DFT results

formula	symmetry	functional	result
Na3SrNb4O12 (310)	Im-3	r²SCAN	surface energy 1.33 J/m2
ZnCrO4	Cmcm	r²SCAN+rVV10	formation energy -1.81 eV/atom
PtAlSi (201)	P42/mmc	r²SCAN	surface energy 1.44 J/m2
Fe2GaB2	Pmmn	r²SCAN	magnetic moment 0.69 μB/atom